Calculated properties

DFT (LDA) gives a Zn-on-Sb substitution (site 4 of 4) in a sheet of Sb4SSeTe4 (substitution level 1/8) (remark: doubtful) a vacuum work function of 5.6 eV. DFT-PBEsol gives the (110) face of orthorhombic titanium tantalum silicide TiTaSi4 (F222) (film 8.3 angstroms in thickness) a vacuum work function of 4.3 eV. WC gives the (001) face of rock-salt CdO (film 14.1 angstroms in thickness) a vacuum work function of 5.0 eV. DFT (LDA) predicts that a sheet of HfTiSe4 (C2/m) (1 layer) has a vacuum work function of 5.5 eV. DFT-PBEsol gives an atomically thin sheet of SnHfSeSTe2 a vacuum work function of 5.6 eV. DFT-PBEsol gives the (110) surface of L10 NiCu (P4/mmm) (7.0 Å film) a vacuum work function of 4.9 eV. DFT (r2SCAN) predicts that the (10-11) surface of Ni3S2 (R32) (8.1 Å film) has a vacuum work function of 4.7 eV. DFT (r2SCAN) predicts that the (110) face of cubic nickel silicide NiSi2 (Fm-3m) (film 9.5 angstroms in thickness) has a vacuum work function of 4.8 eV. Experiment gives NiSi2 (Fm-3m) a work function of 5.03 eV. DFT-PBEsol predicts that a (0001) film of TaGe2 (about 9 Å thick, with As for the outermost Ge) has a vacuum work function of 4.5 eV. PBE+D4 gives the (110) face of fluorite-type CuAl2 (film 10.1 angstroms in thickness) a vacuum work function of 4.6 eV. DFT-PBEsol predicts that the (100) face of orthorhombic Pd-Zn-Al compound Pd4ZnAl (Pmn21) (film 4.1 angstroms in thickness) has a vacuum work function of 4.8 eV. vdW-DF-C09 gives the (100) face of MnP-type WP (Pnma) (film 8.5 angstroms in thickness) a vacuum work function of 5.0 eV.